Relaxed structures from a DFT study of Zn on Ta's site at the coherent twin boundary on (112) in Ta (Im-3m)

They can include metastable forms and reference structures, such as a clean host or a free molecule. Learned potentials proposed many of the starting structures, and made any amorphous part.

A guest at one site (Ta155Zn), relaxed in r2SCAN with the slip held:
156
Lattice="0 -9.348 0 8.5867 4.674 0 0 0 35.1495" pbc="T T T"
Ta 0.5 -7.011 0.66
Ta 3.361 -7.011 0.664
Ta 0.504 -2.337 0.659
Ta 3.364 -2.337 0.662
Ta 6.222 -2.337 0.663
Ta 6.226 2.337 0.664
Ta 2.411 -4.677 2.015
Ta 5.276 -4.677 2.017
Ta 8.139 -4.675 2.007
Ta 2.411 0.003 2.015
Ta 5.276 0.003 2.017
Ta 8.139 0.001 2.007
Ta 1.444 -7.011 3.37
Ta 1.455 -2.337 3.361
Ta 4.312 -2.337 3.368
Ta 7.171 -2.337 3.354
Ta 4.319 2.337 3.356
Ta 7.178 2.337 3.361
Ta 0.486 -4.671 4.712
Ta 3.345 -4.684 4.73
Ta 6.211 -4.677 4.715
Ta 0.486 -0.003 4.712
Ta 3.345 0.01 4.73
Ta 6.211 0.003 4.715
Ta 2.393 -2.337 6.046
Ta 8.097 -2.337 6.028
Ta 2.385 -7.011 6.081
Ta 5.253 -2.337 6.068
Ta 5.22 2.337 6.071
Ta 8.111 2.337 6.071
Ta 1.421 -4.662 7.356
Ta 4.274 -4.682 7.394
Ta 7.141 -4.694 7.36
Ta 1.421 -0.012 7.356
Ta 4.274 0.008 7.394
Ta 7.141 0.02 7.36
Zn 0.554 -7.011 8.696
Ta 3.419 -7.011 8.814
Ta 0.567 -2.337 8.772
Ta 3.422 -2.337 8.762
Ta 6.301 -2.337 8.756
Ta 6.302 2.337 8.779
Ta 2.032 -4.697 10.11
Ta 4.887 -4.67 10.124
Ta 7.743 -4.645 10.09
Ta 2.032 0.023 10.11
Ta 4.887 -0.004 10.124
Ta 7.743 -0.029 10.09
Ta 0.061 -7.011 11.477
Ta 0.011 -2.337 11.508
Ta 2.873 -2.337 11.511
Ta 5.761 -2.337 11.498
Ta 5.75 2.337 11.527
Ta 2.926 -7.011 11.57
Ta 0.967 -4.689 12.803
Ta 3.836 -4.658 12.829
Ta 6.71 -4.662 12.815
Ta 0.967 0.015 12.803
Ta 3.836 -0.016 12.829
Ta 6.71 -0.012 12.815
Ta 1.93 -7.011 14.182
Ta 1.93 -2.337 14.163
Ta 4.797 -2.337 14.177
Ta 7.666 -2.337 14.179
Ta 4.801 2.337 14.186
Ta 7.658 2.337 14.17
Ta 0.027 -4.676 15.517
Ta 2.889 -4.669 15.526
Ta 5.753 -4.669 15.523
Ta 0.027 0.002 15.517
Ta 2.889 -0.005 15.526
Ta 5.753 -0.005 15.523
Ta 0.976 -7.011 16.87
Ta 3.839 -7.011 16.875
Ta 0.971 -2.337 16.867
Ta 3.832 -2.337 16.876
Ta 6.696 -2.337 16.878
Ta 6.697 2.337 16.866
Ta 1.921 -4.672 18.224
Ta 4.784 -4.672 18.228
Ta 7.645 -4.675 18.224
Ta 1.921 -0.002 18.224
Ta 4.784 -0.002 18.228
Ta 7.645 0.001 18.224
Ta 0.008 -7.011 19.574
Ta 2.869 -7.011 19.573
Ta 0.003 -2.337 19.573
Ta 2.867 -2.337 19.577
Ta 5.732 -2.337 19.578
Ta 5.729 2.337 19.575
Ta 0.957 -4.673 20.923
Ta 3.819 -4.674 20.926
Ta 6.682 -4.674 20.924
Ta 0.957 -0.001 20.923
Ta 3.819 0 20.926
Ta 6.682 0 20.924
Ta 1.916 -7.011 22.273
Ta 1.916 -2.337 22.276
Ta 4.78 -2.337 22.277
Ta 7.642 -2.337 22.275
Ta 4.777 2.337 22.277
Ta 7.639 2.337 22.276
Ta 0.02 -4.674 23.63
Ta 2.883 -4.675 23.631
Ta 5.744 -4.675 23.632
Ta 0.02 0 23.63
Ta 2.883 0.001 23.631
Ta 5.744 0.001 23.632
Ta 0.973 -7.011 24.938
Ta 3.835 -7.011 24.939
Ta 0.973 -2.337 24.937
Ta 3.835 -2.337 24.938
Ta 6.697 -2.337 24.938
Ta 6.697 2.337 24.939
Ta 1.832 -4.675 26.343
Ta 4.694 -4.674 26.344
Ta 7.557 -4.674 26.343
Ta 1.832 0.001 26.343
Ta 4.694 0 26.344
Ta 7.557 0 26.343
Ta 0.41 -7.011 27.691
Ta 3.272 -7.011 27.692
Ta 0.411 -2.337 27.691
Ta 3.273 -2.337 27.693
Ta 6.135 -2.337 27.693
Ta 6.135 2.337 27.693
Ta 2.421 -4.673 29.094
Ta 5.283 -4.674 29.096
Ta 8.146 -4.674 29.094
Ta 2.421 -0.001 29.094
Ta 5.283 0 29.096
Ta 8.146 0 29.094
Ta 1.472 -7.011 30.403
Ta 1.472 -2.337 30.403
Ta 4.335 -2.337 30.405
Ta 7.197 -2.337 30.403
Ta 4.335 2.337 30.404
Ta 7.196 2.337 30.402
Ta 0.507 -4.674 31.758
Ta 3.37 -4.674 31.76
Ta 6.232 -4.674 31.759
Ta 0.507 0 31.758
Ta 3.37 0 31.76
Ta 6.232 0 31.759
Ta 2.412 -7.011 33.11
Ta 2.411 -2.337 33.111
Ta 5.272 -2.337 33.113
Ta 8.136 -2.337 33.108
Ta 5.274 2.337 33.109
Ta 8.135 2.337 33.107
Ta 1.454 -4.675 34.459
Ta 4.316 -4.675 34.461
Ta 7.178 -4.674 34.457
Ta 1.454 0.001 34.459
Ta 4.316 0.001 34.461
Ta 7.178 0 34.457

A guest at one site (Ta155Zn), relaxed in r2SCAN with the slip held:
156
Lattice="0 -9.348 0 8.5867 4.674 0 0 0 35.1495" pbc="T T T"
Ta 0.489 -7.008 0.656
Ta 3.349 -7.011 0.663
Ta 0.489 -2.34 0.656
Ta 3.349 -2.337 0.663
Ta 6.213 -2.335 0.667
Ta 6.213 2.335 0.667
Ta 2.405 -4.674 2.005
Ta 5.26 -4.674 2.018
Ta 8.119 -4.674 1.997
Ta 2.396 0 2.02
Ta 5.274 0 2.004
Ta 8.131 0 2.023
Ta 1.453 -7.004 3.359
Ta 1.453 -2.344 3.359
Ta 4.314 -2.332 3.378
Ta 7.182 -2.345 3.372
Ta 4.314 2.332 3.378
Ta 7.182 2.345 3.372
Ta 0.511 -4.674 4.719
Ta 3.382 -4.674 4.703
Ta 6.248 -4.674 4.728
Ta 0.496 0 4.652
Ta 3.354 0 4.698
Ta 6.196 0 4.714
Ta 2.418 -6.992 6.046
Ta 2.418 -2.356 6.046
Ta 8.132 -2.329 6.045
Ta 8.132 2.329 6.045
Ta 5.272 -2.349 6.077
Ta 5.272 2.349 6.077
Zn 1.502 0 7.262
Ta 1.459 -4.674 7.363
Ta 4.321 -4.674 7.37
Ta 7.26 -4.674 7.406
Ta 4.326 0 7.355
Ta 7.195 0 7.366
Ta 0.595 -7.03 8.737
Ta 0.595 -2.318 8.737
Ta 3.459 -7.007 8.777
Ta 3.459 -2.341 8.777
Ta 6.324 -2.339 8.771
Ta 6.324 2.339 8.771
Ta 1.994 -4.674 10.104
Ta 4.841 -4.674 10.141
Ta 1.952 0 10.068
Ta 4.869 0 10.087
Ta 7.747 0 10.103
Ta 7.646 -4.674 10.186
Ta 2.84 -7.038 11.498
Ta 2.84 -2.31 11.498
Ta 5.706 -2.337 11.514
Ta 8.577 -2.34 11.493
Ta 5.706 2.337 11.514
Ta 8.577 2.34 11.493
Ta 0.94 -4.674 12.814
Ta 3.796 -4.674 12.827
Ta 6.658 -4.674 12.849
Ta 0.955 0 12.802
Ta 3.823 0 12.802
Ta 6.678 0 12.824
Ta 1.923 -7.014 14.166
Ta 1.923 -2.334 14.166
Ta 4.781 -2.332 14.178
Ta 7.647 -2.333 14.174
Ta 4.781 2.332 14.178
Ta 7.647 2.333 14.174
Ta 0.019 -4.674 15.525
Ta 2.883 -4.674 15.524
Ta 5.747 -4.674 15.527
Ta 0.026 0 15.519
Ta 2.887 0 15.52
Ta 5.745 0 15.531
Ta 0.983 -7.012 16.872
Ta 3.843 -7.012 16.876
Ta 0.983 -2.336 16.872
Ta 3.843 -2.336 16.876
Ta 6.708 -2.338 16.88
Ta 6.708 2.338 16.88
Ta 1.935 -4.674 18.221
Ta 4.799 -4.674 18.226
Ta 7.661 -4.674 18.23
Ta 1.934 0 18.223
Ta 4.796 0 18.23
Ta 7.659 0 18.23
Ta 0.025 -7.011 19.577
Ta 2.887 -7.011 19.575
Ta 0.025 -2.337 19.577
Ta 2.887 -2.337 19.575
Ta 5.75 -2.337 19.579
Ta 5.75 2.337 19.579
Ta 0.982 -4.674 20.926
Ta 3.843 -4.674 20.927
Ta 6.705 -4.674 20.928
Ta 0.981 0 20.927
Ta 3.844 0 20.928
Ta 6.706 0 20.929
Ta 1.94 -7.011 22.276
Ta 1.94 -2.337 22.276
Ta 4.802 -2.337 22.279
Ta 7.665 -2.337 22.28
Ta 4.802 2.337 22.279
Ta 7.665 2.337 22.28
Ta 0.043 -4.674 23.633
Ta 2.904 -4.674 23.632
Ta 5.767 -4.674 23.634
Ta 0.043 0 23.634
Ta 2.905 0 23.632
Ta 5.767 0 23.635
Ta 0.993 -7.011 24.942
Ta 3.856 -7.011 24.942
Ta 0.993 -2.337 24.942
Ta 3.856 -2.337 24.942
Ta 6.717 -2.338 24.944
Ta 6.717 2.338 24.944
Ta 1.843 -4.674 26.345
Ta 4.706 -4.674 26.345
Ta 7.569 -4.674 26.345
Ta 1.843 0 26.342
Ta 4.705 0 26.345
Ta 7.567 0 26.345
Ta 0.399 -7.011 27.694
Ta 3.261 -7.011 27.692
Ta 0.399 -2.337 27.694
Ta 3.261 -2.337 27.692
Ta 6.123 -2.337 27.694
Ta 6.123 2.337 27.694
Ta 2.401 -4.674 29.098
Ta 5.264 -4.674 29.1
Ta 8.124 -4.674 29.101
Ta 2.401 0 29.096
Ta 5.264 0 29.099
Ta 8.126 0 29.098
Ta 1.449 -7.011 30.405
Ta 1.449 -2.337 30.405
Ta 4.312 -2.336 30.407
Ta 7.174 -2.337 30.408
Ta 4.312 2.336 30.407
Ta 7.174 2.337 30.408
Ta 0.483 -4.674 31.76
Ta 3.346 -4.674 31.759
Ta 6.209 -4.674 31.764
Ta 0.485 0 31.758
Ta 3.346 0 31.762
Ta 6.207 0 31.761
Ta 2.385 -7.011 33.108
Ta 2.385 -2.337 33.108
Ta 5.247 -2.336 33.111
Ta 8.11 -2.338 33.11
Ta 5.247 2.336 33.111
Ta 8.11 2.338 33.11
Ta 1.436 -4.674 34.458
Ta 4.295 -4.674 34.461
Ta 7.156 -4.674 34.468
Ta 1.435 0 34.461
Ta 4.296 0 34.468
Ta 7.157 0 34.468

A guest at one site (Ta155Zn), relaxed in r2SCAN with the slip held:
156
Lattice="0 -9.348 0 8.5867 4.674 0 0 0 35.1495" pbc="T T T"
Ta 6.221 2.337 0.645
Ta 0.494 -7.011 0.661
Ta 3.35 -7.011 0.671
Ta 0.496 -2.337 0.667
Ta 3.356 -2.337 0.662
Ta 6.215 -2.337 0.673
Ta 2.403 -4.672 2.02
Ta 5.263 -4.681 2.025
Ta 8.133 -4.666 2.012
Ta 2.403 -0.002 2.02
Ta 5.263 0.007 2.025
Ta 8.133 -0.008 2.012
Ta 4.312 2.337 3.35
Ta 7.146 2.337 3.346
Ta 1.458 -7.011 3.357
Ta 1.447 -2.337 3.369
Ta 4.315 -2.337 3.35
Ta 7.186 -2.337 3.371
Ta 0.48 -4.664 4.691
Ta 3.361 -4.667 4.706
Ta 6.219 -4.669 4.713
Ta 0.48 -0.009 4.691
Ta 3.361 -0.007 4.706
Ta 6.219 -0.005 4.713
Zn 2.417 -7.011 6.076
Ta 2.389 -2.337 6.054
Ta 5.24 -2.337 6.052
Ta 8.119 -2.337 6.057
Ta 5.263 2.337 6.056
Ta 8.126 2.337 6.058
Ta 1.431 -4.658 7.342
Ta 1.431 -0.016 7.342
Ta 4.295 -4.687 7.372
Ta 7.161 -4.677 7.359
Ta 4.295 0.013 7.372
Ta 7.161 0.003 7.359
Ta 0.59 -7.011 8.764
Ta 3.456 -7.011 8.784
Ta 0.583 -2.337 8.774
Ta 3.452 -2.337 8.75
Ta 6.344 -2.337 8.764
Ta 6.3 2.337 8.757
Ta 2.018 -4.679 10.098
Ta 4.881 -4.671 10.098
Ta 7.746 -4.679 10.108
Ta 2.018 0.005 10.098
Ta 4.881 -0.003 10.098
Ta 7.746 0.005 10.108
Ta 0.018 -7.011 11.504
Ta 2.88 -7.011 11.515
Ta 0.011 -2.337 11.518
Ta 2.872 -2.337 11.503
Ta 5.738 -2.337 11.508
Ta 5.735 2.337 11.511
Ta 0.966 -4.674 12.817
Ta 3.83 -4.672 12.817
Ta 6.689 -4.671 12.822
Ta 0.966 0 12.817
Ta 3.83 -0.002 12.817
Ta 6.689 -0.003 12.822
Ta 1.932 -7.011 14.17
Ta 1.932 -2.337 14.173
Ta 4.793 -2.337 14.174
Ta 7.656 -2.337 14.174
Ta 4.791 2.337 14.174
Ta 7.652 2.337 14.174
Ta 0.023 -4.674 15.526
Ta 2.886 -4.673 15.525
Ta 5.748 -4.673 15.526
Ta 0.023 0 15.526
Ta 2.886 -0.001 15.525
Ta 5.748 -0.001 15.526
Ta 0.977 -7.011 16.873
Ta 3.838 -7.011 16.875
Ta 0.978 -2.337 16.875
Ta 3.839 -2.337 16.874
Ta 6.703 -2.337 16.876
Ta 6.701 2.337 16.876
Ta 1.925 -4.674 18.225
Ta 4.788 -4.674 18.225
Ta 7.65 -4.674 18.226
Ta 1.925 0 18.225
Ta 4.788 0 18.225
Ta 7.65 0 18.226
Ta 0.01 -7.011 19.576
Ta 2.872 -7.011 19.577
Ta 0.012 -2.337 19.577
Ta 2.873 -2.337 19.577
Ta 5.735 -2.337 19.577
Ta 5.736 2.337 19.577
Ta 0.965 -4.674 20.927
Ta 3.827 -4.674 20.928
Ta 6.69 -4.674 20.927
Ta 0.965 0 20.927
Ta 3.827 0 20.928
Ta 6.69 0 20.927
Ta 1.924 -7.011 22.277
Ta 1.924 -2.337 22.277
Ta 4.786 -2.337 22.278
Ta 7.649 -2.337 22.278
Ta 4.786 2.337 22.278
Ta 7.648 2.337 22.277
Ta 0.027 -4.674 23.633
Ta 2.889 -4.674 23.633
Ta 5.752 -4.674 23.633
Ta 0.027 0 23.633
Ta 2.889 0 23.633
Ta 5.752 0 23.633
Ta 0.978 -7.011 24.94
Ta 3.84 -7.011 24.941
Ta 0.979 -2.337 24.941
Ta 3.841 -2.337 24.941
Ta 6.702 -2.337 24.941
Ta 6.704 2.337 24.941
Ta 1.835 -4.674 26.345
Ta 4.697 -4.674 26.345
Ta 7.56 -4.674 26.345
Ta 1.835 0 26.345
Ta 4.697 0 26.345
Ta 7.56 0 26.345
Ta 0.406 -7.011 27.694
Ta 3.269 -7.011 27.695
Ta 0.407 -2.337 27.694
Ta 3.269 -2.337 27.695
Ta 6.131 -2.337 27.695
Ta 6.132 2.337 27.694
Ta 2.415 -4.674 29.098
Ta 5.276 -4.675 29.098
Ta 8.139 -4.674 29.098
Ta 2.415 0 29.098
Ta 5.276 0.001 29.098
Ta 8.139 0 29.098
Ta 1.464 -7.011 30.404
Ta 1.464 -2.337 30.406
Ta 4.327 -2.337 30.406
Ta 7.189 -2.337 30.407
Ta 4.327 2.337 30.407
Ta 7.189 2.337 30.405
Ta 0.499 -4.674 31.759
Ta 3.361 -4.674 31.761
Ta 6.223 -4.674 31.759
Ta 0.499 0 31.759
Ta 3.361 0 31.761
Ta 6.223 0 31.759
Ta 2.401 -7.011 33.116
Ta 2.404 -2.337 33.113
Ta 5.262 -2.337 33.111
Ta 8.123 -2.337 33.114
Ta 5.262 2.337 33.11
Ta 8.125 2.337 33.114
Ta 1.445 -4.674 34.463
Ta 4.306 -4.674 34.463
Ta 7.171 -4.674 34.463
Ta 1.445 0 34.463
Ta 4.306 0 34.463
Ta 7.171 0 34.463

A guest at one site (Ta155Zn), relaxed in r2SCAN with the slip held:
156
Lattice="0 -9.348 0 8.5867 4.674 0 0 0 35.1495" pbc="T T T"
Ta 0.484 -7.004 0.651
Ta 3.362 -7.003 0.657
Ta 0.484 -2.344 0.651
Ta 3.362 -2.345 0.657
Ta 6.219 -2.344 0.667
Ta 6.219 2.344 0.667
Ta 2.407 -4.674 2.004
Ta 5.257 -4.674 2.001
Ta 8.125 -4.674 2.007
Zn 2.409 0 2.002
Ta 5.282 0 1.998
Ta 8.147 0 2.01
Ta 1.447 -7.003 3.349
Ta 1.447 -2.345 3.349
Ta 7.181 -2.332 3.344
Ta 7.181 2.332 3.344
Ta 4.326 -2.342 3.358
Ta 4.326 2.342 3.358
Ta 0.493 -4.674 4.705
Ta 3.36 -4.674 4.687
Ta 6.247 -4.674 4.704
Ta 0.498 0 4.707
Ta 3.362 0 4.705
Ta 6.215 0 4.685
Ta 2.4 -7.012 6.038
Ta 2.4 -2.336 6.038
Ta 5.256 -2.333 6.041
Ta 8.125 -2.342 6.038
Ta 5.256 2.333 6.041
Ta 8.125 2.342 6.038
Ta 4.304 -4.674 7.349
Ta 1.453 0 7.342
Ta 7.172 0 7.349
Ta 1.443 -4.674 7.359
Ta 7.161 -4.674 7.368
Ta 4.307 0 7.359
Ta 0.585 -7.012 8.757
Ta 3.446 -7.012 8.757
Ta 0.585 -2.336 8.757
Ta 3.446 -2.336 8.757
Ta 6.308 -2.338 8.756
Ta 6.308 2.338 8.756
Ta 2.017 -4.674 10.112
Ta 4.88 -4.674 10.103
Ta 7.74 -4.674 10.109
Ta 2.013 0 10.1
Ta 4.881 0 10.11
Ta 7.742 0 10.104
Ta 0.01 -7.01 11.512
Ta 2.873 -7.013 11.512
Ta 0.01 -2.338 11.512
Ta 2.873 -2.335 11.512
Ta 5.734 -2.339 11.513
Ta 5.734 2.339 11.513
Ta 0.962 -4.674 12.82
Ta 3.824 -4.674 12.819
Ta 6.686 -4.674 12.822
Ta 0.963 0 12.818
Ta 3.825 0 12.821
Ta 6.687 0 12.818
Ta 1.927 -7.011 14.175
Ta 1.927 -2.337 14.175
Ta 4.789 -2.337 14.175
Ta 7.651 -2.337 14.175
Ta 4.789 2.337 14.175
Ta 7.651 2.337 14.175
Ta 0.023 -4.674 15.526
Ta 2.885 -4.674 15.527
Ta 5.748 -4.674 15.526
Ta 0.023 0 15.526
Ta 2.885 0 15.527
Ta 5.748 0 15.527
Ta 0.978 -7.012 16.877
Ta 3.84 -7.011 16.877
Ta 0.978 -2.336 16.877
Ta 3.84 -2.337 16.877
Ta 6.702 -2.337 16.877
Ta 6.702 2.337 16.877
Ta 1.926 -4.674 18.229
Ta 4.788 -4.674 18.228
Ta 7.651 -4.674 18.228
Ta 1.927 0 18.229
Ta 4.789 0 18.229
Ta 7.651 0 18.228
Ta 0.013 -7.011 19.58
Ta 2.875 -7.012 19.58
Ta 0.013 -2.337 19.58
Ta 2.875 -2.336 19.58
Ta 5.738 -2.337 19.58
Ta 5.738 2.337 19.58
Ta 0.968 -4.674 20.93
Ta 3.83 -4.674 20.93
Ta 6.693 -4.674 20.93
Ta 0.968 0 20.93
Ta 3.83 0 20.931
Ta 6.693 0 20.929
Ta 1.926 -7.011 22.282
Ta 1.926 -2.337 22.282
Ta 4.789 -2.337 22.281
Ta 7.651 -2.337 22.281
Ta 4.789 2.337 22.281
Ta 7.651 2.337 22.281
Ta 0.03 -4.674 23.637
Ta 2.892 -4.674 23.637
Ta 5.754 -4.674 23.636
Ta 0.029 0 23.638
Ta 2.892 0 23.637
Ta 5.754 0 23.636
Ta 0.98 -7.012 24.946
Ta 3.843 -7.011 24.945
Ta 0.98 -2.336 24.946
Ta 3.843 -2.337 24.945
Ta 6.705 -2.337 24.944
Ta 6.705 2.337 24.944
Ta 4.695 -4.674 26.349
Ta 1.836 0 26.349
Ta 4.697 0 26.349
Ta 7.558 0 26.348
Ta 1.833 -4.674 26.35
Ta 7.559 -4.674 26.352
Ta 0.404 -7.012 27.698
Ta 3.265 -7.011 27.699
Ta 0.404 -2.336 27.698
Ta 3.265 -2.337 27.699
Ta 6.128 -2.337 27.696
Ta 6.128 2.337 27.696
Ta 2.412 -4.674 29.104
Ta 5.274 -4.674 29.1
Ta 8.135 -4.674 29.108
Ta 2.41 0 29.105
Ta 5.272 0 29.101
Ta 8.135 0 29.105
Ta 1.46 -7.011 30.413
Ta 1.46 -2.337 30.413
Ta 4.322 -2.337 30.411
Ta 7.187 -2.337 30.412
Ta 4.322 2.337 30.411
Ta 7.187 2.337 30.412
Ta 6.223 0 31.749
Ta 0.495 -4.674 31.77
Ta 3.356 -4.674 31.766
Ta 6.214 -4.674 31.77
Ta 0.494 0 31.764
Ta 3.351 0 31.774
Ta 2.394 -7.009 33.124
Ta 2.394 -2.339 33.124
Ta 5.255 -2.33 33.127
Ta 8.125 -2.343 33.118
Ta 5.255 2.33 33.127
Ta 8.125 2.343 33.118
Ta 1.443 -4.674 34.473
Ta 4.309 -4.674 34.453
Ta 7.178 -4.674 34.469
Ta 1.444 0 34.455
Ta 4.308 0 34.453
Ta 7.137 0 34.454

A guest at one site (Ta155Zn), relaxed in r2SCAN with the slip held:
156
Lattice="0 -9.348 0 8.5867 4.674 0 0 0 35.1495" pbc="T T T"
Ta 3.345 -2.337 0.649
Zn 0.495 -7.011 0.655
Ta 3.368 -7.011 0.654
Ta 0.495 -2.337 0.655
Ta 6.21 -2.337 0.656
Ta 6.233 2.337 0.66
Ta 2.42 -4.665 2.004
Ta 5.273 -4.68 1.992
Ta 8.129 -4.683 2.004
Ta 2.42 -0.009 2.004
Ta 5.273 0.006 1.992
Ta 8.129 0.009 2.004
Ta 1.457 -2.337 3.337
Ta 4.311 2.337 3.341
Ta 1.455 -7.011 3.351
Ta 4.345 -2.337 3.353
Ta 7.179 -2.337 3.352
Ta 7.177 2.337 3.357
Ta 0.504 -4.673 4.686
Ta 3.36 -4.679 4.688
Ta 6.229 -4.667 4.683
Ta 0.504 -0.001 4.686
Ta 3.36 0.005 4.688
Ta 6.229 -0.007 4.683
Ta 2.4 -7.011 6.049
Ta 2.395 -2.337 6.043
Ta 8.126 -2.337 6.038
Ta 5.263 2.337 6.042
Ta 8.122 2.337 6.05
Ta 5.253 -2.337 6.06
Ta 1.445 -4.674 7.355
Ta 4.306 -4.673 7.354
Ta 7.171 -4.672 7.354
Ta 1.445 0 7.355
Ta 4.306 -0.001 7.354
Ta 7.171 -0.002 7.354
Ta 0.588 -7.011 8.756
Ta 3.452 -7.011 8.756
Ta 0.585 -2.337 8.759
Ta 3.449 -2.337 8.755
Ta 6.313 -2.337 8.759
Ta 6.313 2.337 8.761
Ta 2.017 -4.674 10.111
Ta 4.88 -4.674 10.109
Ta 7.742 -4.674 10.108
Ta 2.017 0 10.111
Ta 4.88 0 10.109
Ta 7.742 0 10.108
Ta 0.012 -7.011 11.511
Ta 2.873 -7.011 11.513
Ta 0.011 -2.337 11.512
Ta 2.873 -2.337 11.513
Ta 5.736 -2.337 11.513
Ta 5.735 2.337 11.511
Ta 0.961 -4.675 12.821
Ta 3.823 -4.673 12.82
Ta 6.686 -4.674 12.821
Ta 0.961 0.001 12.821
Ta 3.823 -0.001 12.82
Ta 6.686 0 12.821
Ta 1.927 -7.011 14.176
Ta 1.927 -2.337 14.176
Ta 4.789 -2.337 14.177
Ta 7.651 -2.337 14.176
Ta 4.789 2.337 14.176
Ta 7.651 2.337 14.176
Ta 0.022 -4.674 15.528
Ta 2.884 -4.674 15.528
Ta 5.746 -4.674 15.527
Ta 0.022 0 15.528
Ta 2.884 0 15.528
Ta 5.746 0 15.527
Ta 0.978 -7.011 16.878
Ta 3.84 -7.011 16.878
Ta 0.977 -2.337 16.878
Ta 3.84 -2.337 16.878
Ta 6.702 -2.337 16.878
Ta 6.702 2.337 16.877
Ta 1.926 -4.674 18.23
Ta 4.789 -4.674 18.229
Ta 7.651 -4.674 18.229
Ta 1.926 0 18.23
Ta 4.789 0 18.229
Ta 7.651 0 18.229
Ta 0.013 -7.011 19.581
Ta 2.876 -7.011 19.581
Ta 0.014 -2.337 19.581
Ta 2.876 -2.337 19.582
Ta 5.738 -2.337 19.581
Ta 5.738 2.337 19.58
Ta 0.968 -4.674 20.931
Ta 3.831 -4.674 20.931
Ta 6.693 -4.674 20.931
Ta 0.968 0 20.931
Ta 3.831 0 20.931
Ta 6.693 0 20.931
Ta 1.926 -7.011 22.283
Ta 1.926 -2.337 22.283
Ta 4.789 -2.337 22.283
Ta 7.651 -2.337 22.282
Ta 4.789 2.337 22.282
Ta 7.651 2.337 22.283
Ta 0.029 -4.675 23.638
Ta 2.892 -4.674 23.638
Ta 5.754 -4.675 23.638
Ta 0.029 0.001 23.638
Ta 2.892 0 23.638
Ta 5.754 0.001 23.638
Ta 0.979 -7.011 24.947
Ta 3.842 -7.011 24.946
Ta 0.98 -2.337 24.947
Ta 3.843 -2.337 24.947
Ta 6.704 -2.337 24.946
Ta 6.705 2.337 24.946
Ta 4.697 -4.674 26.35
Ta 7.56 -4.674 26.348
Ta 4.697 0 26.35
Ta 7.56 0 26.348
Ta 1.835 -4.674 26.35
Ta 1.835 0 26.35
Ta 0.402 -7.011 27.703
Ta 3.265 -7.011 27.7
Ta 0.405 -2.337 27.7
Ta 3.265 -2.337 27.698
Ta 6.126 -2.337 27.702
Ta 6.128 2.337 27.704
Ta 2.407 -4.676 29.105
Ta 5.271 -4.675 29.105
Ta 8.132 -4.674 29.103
Ta 2.407 0.002 29.105
Ta 5.271 0.001 29.105
Ta 8.132 0 29.103
Ta 1.452 -7.011 30.421
Ta 1.456 -2.337 30.409
Ta 4.315 -2.337 30.417
Ta 7.178 -2.337 30.41
Ta 4.324 2.337 30.399
Ta 7.183 2.337 30.416
Ta 0.487 -4.673 31.773
Ta 3.349 -4.681 31.776
Ta 6.217 -4.669 31.77
Ta 0.487 -0.001 31.773
Ta 3.349 0.007 31.776
Ta 6.217 -0.005 31.77
Ta 2.398 -7.011 33.107
Ta 2.4 -2.337 33.101
Ta 5.267 -2.337 33.118
Ta 8.123 -2.337 33.107
Ta 5.232 2.337 33.106
Ta 8.12 2.337 33.122
Ta 1.449 -4.665 34.455
Ta 4.305 -4.668 34.467
Ta 7.157 -4.683 34.454
Ta 1.449 -0.009 34.455
Ta 4.305 -0.006 34.467
Ta 7.157 0.009 34.454
